Calculated properties

| Crystal | Theory | Remark | Apparent enthalpy barrier of the single step at 298 K, relative to infinitely separated reactants [kJ/mol] | Activation entropy at 298 K and 1 bar for a single step, relative to separated reactants [J/(mol K)] |
|---|---|---|---|---|
| the gas-phase reaction SiH3(NiPr2) + HF → SiH2F(NiPr2) + H2 | PBE0-D3(BJ) | not checked against measurements; the barrier from the reactants' complex may be much higher | 94.3 | -153 |